Computed values

r2SCAN predicts that a neutral native O interstitial in NiV₂O₆ [C2/c, no. 15] (36-atom supercell) has a net spin moment of the cell of 8 μB and a largest spin moment on one atom of 1.662 μB.